Calculated properties

Crystal  Space group  System  Theory  Remark  Result
SiH₃CH₃ on δ-Ni₂Si(100) in the b < a < c setting, Ni-terminated, precovered with CO (5.7 nm⁻²)  -  periodic surface cell of 1.05 square nanometres  rev-vdW-DF2  the layer rearranges into a higher form than its reference, and a lower one may exist  net Bader charge on the adsorbate 0.09 e; work function change on adsorption -0.36 eV; highest harmonic wavenumber of the adsorbate 3068 cm-1
one additional B atom incorporated in an amorphous W₂N matrix  -  mean across supercells, quantum tunneling not included  RPBE + harmonic transition-state theory on rescaled r2SCAN geometries and vibrations  not checked against measurements; the glass itself settled at a site, which makes this unsure; a most stable site has a host atom moved to another place, and a lower one may have been missed; a cell of the glass isn't fully settled; the settled glass's own saddles weren't calculated, which makes the barrier unsure; for H in metallic glasses such barriers are mostly above the measured ones; a learned potential made the glass; may be off by several orders of magnitude  log10 of the diffusivity in m²/s (25 °C) -55.6; log10 of the diffusivity in m²/s (100 °C) -45.7; log10 of the diffusivity in m²/s (400 °C) -28.3
gas-phase abstraction NbH3Cp2 + O → NbH2Cp2 + OH  -  -  ωB97X-D3(BJ)  -  O-H distance (new bond in the second product) 0.98 Å; O-H Mayer bond order (new bond in the second product) 0.99; Hirshfeld charge on the O in the second product -0.17 e
Si₀.₅Ge₀.₅(100)-(2×1) slab whose dimer atoms each carry one Cl  -  surface Ge atom (bonded to 2 Cl, Si and Ge; 2.1 Å below the adsorbate-free surface's top heavy atom) beside intact adsorbed O2, θ = 0.82 nm⁻²  PBEsol ΔSCF on r2SCAN+rVV10 geometries  one random arrangement of the alloy; a 3p hole stands in for the 3d one; at best metastable, as a reacted form is lower; a bond of the surface opens; less sure, as electrons probably drifted into a level that the hole pulls down  core-level Ge 3d5/2 binding energy (from the vacuum level of the adsorbate-free surface, calibrated to one measured line) 36.37 eV; core-level Ge 3d5/2 binding-energy shift (relative to the substrate's own line) 1.41 eV
bilayer of MoSiGeN4 (N-Ge-N-Mo-N-Si-N from the bottom) on MoSi2N4 sliding from AbBcBbA BcCaCcB to AbBcBbA CaAbAaC stacking  -  sites labeled bottom to top, uppercase for anions and lowercase for cations, strained to the same lattice parameter  r2SCAN+rVV10  not checked against measurements  lattice constant 2.915 Å; biaxial strain of the MoSi2N4 layer 0.85 %; biaxial strain of the MoSiGeN4 (N-Ge-N-Mo-N-Si-N from the bottom) layer -0.91 %; magnitude of the electrostatic potential step across a lone MoSiGeN4 layer on this lattice 0.579 V; change in the electrostatic potential step (vacuum above minus below) -223.5 mV; switchable 2D polarization (half the magnitude of the change in the vertical dipole per area) 0.989 pC/m
beta-Ga₂O₃  -  H interstitial neighboring substitutional N on the O site (Hᵢ–N_O), on O bonded to 3 Ga at 1.91 Å on average, magnetization 1 μB per cell at charge +3 and 0 μB per cell at charge +2, not the lowest-energy form at charge +2  DD-r2SCAN  the pair isn't bound at some charges; such values missed their lab check  vertical emission energy if radiative (electron capture at charge +3) 1.29 eV; vertical photoionization energy (electron release from charge +2) 4.79 eV
bare W(110) slab  -  one impact of a neutral 25 eV H atom, normal impact, in-plane distance from the aim point 0.87 Å for outermost-layer W and 0.84 Å for W at depth 2.1 Å, sample at 0 K, depths referenced to the topmost host atom, negative outward  r2SCAN molecular dynamics  one trajectory, not a mean; leaves out the loss to the electrons, which may be larger  kinetic energy of the projectile (at 55.2 fs) 23.65 eV
N₂O(ads) → N₂(ads) + O(ads) on Mo(110) at a CH₂CHCH₂ precoverage of 2.7 nm⁻²  -  periodic surface cell of 1.12 square nanometres  harmonic transition-state theory on optB88-vdW//rev-vdW-DF2  the same calculation in rev-vdW-DF2 missed its lab check on clean surfaces' barriers  log10 of the backward rate constant in s⁻¹ (300 °C, per site at unit coverages) -14.1; log10 of the reaction probability per collision from the gas (300 °C, if the layer doesn't block it) 0.0
wurtzite GaN  -  substitutional F on the N site neighboring substitutional Al on the Ga site (F_N–Al_Ga), charge +1, spin 1/2, about Cs symmetry, nucleus: N with 4 Ga at 1.91 to 1.97 Å, 3.75 Å from the atom with the most spin, mean of 2 alike  HSE06  this charge is never the stable one  net p spin on the atom (in its PAW sphere) 0.014 electrons
α-cristobalite SiO2(101) with 4.9 single silanols per nm²  -  band of the antisymmetric deformation of CH3 bonded to In (4 modes per cell) at the reacting site after the step Hf-O-H* + InMe3 → Hf-O-InMe2* + CH4 (earlier: HfCl4 binds at O-H and loses Cl as HCl, then H2O replaces the grafted group's Cl with OH, releasing HCl (three times)), 1.6 nm² cell  PBEsol  not checked against measurements; noisy force constants; the product may have lower forms  infrared intensity (per cell, field normal to the surface) 1.1 km/mol
polar orthorhombic (Pca21) HfO2 with Mg on 6.25% of the cation sites and compensating vacancies on 3.12% of the O sites  -  (111) film at -2% biaxial strain, one quasi-random Hf30Mg2O62 cell, lowest unconstrained path found for polarization reversal in 32 formula units  HSE06 on r2SCAN+rVV10 geometries  not checked against measurements  switching barrier 10.4 meV per formula unit
mixed adlayer of H₂S, SH and H on sphalerite-structure ZnS(110), formed by adsorbing one molecule per top-layer Zn and dissociating a third of the molecules  -  band of the symmetric Hf-Cl stretch of Cl bonded to Hf (mixed with the Zn-S stretch of SH bonded to Hf and Zn; one mode per cell) at the reacting site after the step S-H* + HfCl4 → S-HfCl3* + HCl, slab model with a cell area of 1.2 nm²  PBEsol  the product may have lower forms  mean length of the stretching bonds 2.348 Å
SiHCl3 adsorbed on Si(111), with one Cl on each top Si atom  -  coverage 0.87 per nm², intact  rev-vdW-DF2//r2SCAN+rVV10  not checked against measurements  adsorption energy (negative if bound) -0.27 eV
bare AlN (10-10) substrate  -  F atom (in BF2; bonded to B) of reacted BF3 (split into BF2 (on Al and N) and F (on Al)), θ = 1.08 nm⁻²  PBEsol ΔSCF on r2SCAN+rVV10 geometries  its lab check passed, but had no case like this; other products may be lower  core-level F 1s binding energy (from the vacuum level of the adsorbate-free surface, calibrated to one measured line) 692.52 eV
the reaction Ti(C6H6)2(g) + 2 SiHCl3(g) + 4 H2(g) → TiSi2(s) + 4/3 C6H6(g) + 2 C2H4(g) + 6 HCl(g)  -  -  RPBE//rev-vdW-DF2  this method missed its lab check, putting depositions too far uphill  electronic reaction energy 2.45 eV; reaction free energy with each gas at 1 bar (200 °C) 0.83 eV; reaction free energy with each gas at 1 bar (300 °C) 0.44 eV; reaction free energy with each gas at 1 bar (400 °C) 0.06 eV
α-Al₂O₃  -  substitutional Mg on the Al site neighboring substitutional C on the Al site (Mg_Al–C_Al), charge +3, C1 symmetry, local vibrational mode: the 3rd highest of 3, mostly of atoms other than the defect's C  PBEsol at r2SCAN's lattice  its lab check passed, but had no case like this; the ground state's spin is unsure  harmonic wavenumber 1042 cm-1
monoclinic InGaZnO₄  P2/m  substitutional Mn on the Ga site (Mn_Ga), Ga and Zn ordered in rows, charge -1, spin 5/2, about Cs symmetry, nucleus: O with 1 Ga at 1.84 Å, 2 Zn at 1.94 to 2.19 Å and 1 Mn at 2.07 Å, 2.07 Å from the atom with the most spin, mean of 2 alike  r2SCAN on HSE06 geometries  in a test radical the isotropic part was over 25% off the all-electron value  isotropic ¹⁷O hyperfine coupling a -10.2 MHz; axial ¹⁷O hyperfine coupling b (A∥ = a + 2b) -0.84 MHz
cubic RhAl  Pm-3m  Ta impurity, element-rich limits at μi = μi(pure element) or where a vacancy formation energy reaches zero, other compounds neglected  PBEsol on r2SCAN geometries  the same calculation in r2SCAN missed its lab check; this route is in doubt  equilibrium activation energy of diffusion by Rh vacancies, from its most stable site (Rh-rich) 9.08 eV; equilibrium activation energy of diffusion by Rh vacancies, from its most stable site (Al-rich) 3.46 eV
protonolysis reaction GeH₄(g) + (CH₃)₃CNH₂(g) → GeH₃NHC(CH₃)₃(g) + H₂(g)  -  -  ωB97M-V//ωB97X-D3(BJ)  -  reaction enthalpy at 298 K 13.9 kJ/mol; Gibbs energy of reaction at 100 °C and 1 bar 22.6 kJ/mol; Gibbs energy of reaction at 200 °C and 1 bar 24.7 kJ/mol; Gibbs energy of reaction at 300 °C and 1 bar 26.5 kJ/mol; Gibbs energy of reaction at 400 °C and 1 bar 28.0 kJ/mol
V_Si near the nitrided SiO₂/4H-SiC interface on the polar faces  -  5.8 Å into the 4H-SiC from interface 1, the Si face, (0001), of 4H-SiC against nitrided SiO2, at a site bonded to 4 C  HSE06  one site in one model; the defect moves or rebonds away from this site; includes a wider rearrangement of the stack; this method missed its lab check  vertical level above valence band of 4H-SiC (charge +2 to +1) 1.70 eV; relaxation energy after the vertical transition (charge +2 to +1) 0.35 eV; vertical level above valence band of 4H-SiC (charge +1 to +2) 0.99 eV; relaxation energy after the vertical transition (charge +1 to +2) 0.35 eV; mass-weighted displacement ΔQ between the charge states (+2/+1) 0.8 amu^½ Å
the reaction Si2H6* → SiH3SiH2* + H* on Si-terminated NbSi2(10-12) precovered with 6.5 Br per nm²  -  1.53 nm² cell  r2SCAN+rVV10//rev-vdW-DF2  the same calculation in rev-vdW-DF2 missed its lab check on clean surfaces' barriers; the saddle has no imaginary mode on a rigid slab; the surface itself rearranges; DFT didn't follow the whole path; it binds differently on the clean surface  energy of the transition state less that on the clean surface, both relative to the gas 1.37 eV
amorphous oxide of Ga and Zn in the atomic ratio 5:1  -  O atom (bonded to 3 Ga; 2.66 Å from the defect) at an O vacancy holding two H (charge +2; as one H on metal and a hydroxyl; the missing O was bonded to 2 Ga and 1 Zn; nearest metals Ga at 1.8 Å, Ga at 2.1 Å, Zn at 2.5 Å, Ga at 2.9 Å and Ga at 3.1 Å)  r2SCAN  not checked against measurements; a learned potential made the glass; without the cell's charged background, about 0.2 eV higher per unit of positive charge; with the core hole its sign may differ  initial-state O 1s binding-energy shift (relative to its element's mean in the defect-free film) 0.77 eV; initial-state O 1s binding-energy shift (relative to the same atom without the defect) 0.08 eV
cubic Cu  Fm-3m  Mn_Cu–Cl_Cu defect pair, 108-site cell, d_pair = 4.44 Å, site-to-site distance 4.37 Å, 2 host neighbors in common  PBEsol on rescaled r2SCAN geometries  the same calculation in r2SCAN missed its lab check on indium's pairs in Cu and Ag  binding energy (positive if they attract) 0.033 eV
hexagonal SiC  P6₃mc  6H phase, sheared along [2-1-10] on (0001), remaining stresses zero  PBEsol  -  true shear stress (at 1.4% shear strain) 2.23 GPa; true shear stress (at 3.5% shear strain) 5.55 GPa; true shear stress (at 7% shear strain) 10.9 GPa; true shear stress (at 10.5% shear strain) 15.8 GPa; true shear stress (at 14% shear strain) 20.2 GPa; true shear stress (at 17.5% shear strain) 23.8 GPa
cubic HfC  Fm-3m  Si diffusing by the vacancy mechanism, substitutional on the Hf site, paired with V_Hf  r2SCAN  not checked against measurements  solute-vacancy binding energy (positive if they attract) 1.90 eV
(CH₃)₃CNH₂(ads) → CH₃C(CH₂)(CH₃)NH₂(ads) + H(ads) on Ir(111) at a PF₃ precoverage of 2.9 nm⁻²  -  periodic surface cell of 1.03 square nanometres  optB88-vdW//rev-vdW-DF2  the same calculation in rev-vdW-DF2 missed its lab check on clean surfaces' barriers; any barrier to entering the layer is left out  energy of the transition state relative to the gas-phase reactant -0.88 eV
monoclinic ZrO₂  P2₁/c  substitutional Mg on the Zr site neighboring substitutional Cl on the O site (Mg_Zr–Cl_O), charge 0, spin 1/2, on the O site with 3 Zr at a mean 2.09 Å, about C1 symmetry, nucleus: Zr with 7 O at 2.05 to 2.33 Å, 2.15 Å from the atom with the most spin  r2SCAN on HSE06 geometries  this charge is never the stable one  quadrupole coupling eQVzz/h of ⁹¹Zr 25.7 MHz; net spin on the atom (in its Voronoi cell) -0.011 electrons
amorphous phase of In-Ga-Zn-O with 3:1:2 cation stoichiometry  -  O atom (bonded to 3 In and 1 Ga; 2.76 Å from the defect) at an O vacancy (charge +2; the missing O was bonded to 1 In, 1 Ga and 1 Zn; nearest metals Zn at 1.8 Å, Ga at 2.0 Å, In at 2.6 Å, In at 3.3 Å and In at 3.4 Å)  r2SCAN  such values missed their lab check; a learned potential made the glass; the structure isn't a minimum in HSE06  quadrupole coupling C_Q of ¹⁷O 3.38 MHz; field-gradient asymmetry η 0.47
cleavage of hydrogen from surface-bound CNH, with CN and H both staying adsorbed, on Ni₂Al₃(10-11) terminated by aluminum  -  -  rev-vdW-DF2  -  N-H distance in the transition state (breaking bond) 1.52 Å; magnitude of the transition state's imaginary frequency (rigid slab) 1091 cm-1; net Bader charge on the adsorbate in the transition state -2.23 e; zero-point correction to the forward barrier -0.17 eV
Pt monomer at an A step (square microfacet) on Ru(0001)  -  -  r2SCAN+rVV10  the slab's magnetism may be an artefact  energy at the step's foot relative to the terrace -1.197 eV
H-transfer step from adsorbed CH₃CH₂CH₂CH to the Rh(100) surface, CH₃CH₂CH₂CH* → CH₃CH₂CH₂C* + H*  -  -  optB88-vdW//rev-vdW-DF2  the same calculation in rev-vdW-DF2 missed its lab check  activation barrier from the adsorbed reactant 0.07 eV
the N-terminated rock-salt TaN(111) / MnP-type NiSi(010) junction  -  listed from the bottom up, matched at 10:3 surface cells, strained by up to 1.7%, each crystal's close-packed rows turned from the last one's by 7°  LAK + Landauer transport  the same calculation in r2SCAN missed its lab check on sharp joins of pure metals; an idealized interface; a form of nearly equal energy has another resistance; a layer is distorted or partly rebuilt  specific resistance 5.36 fΩ m²; mean electron reflection probability (incident from the upper NiSi) 72.0 %; Landauer conductance per area 0.1520 ×10¹⁵ S/m²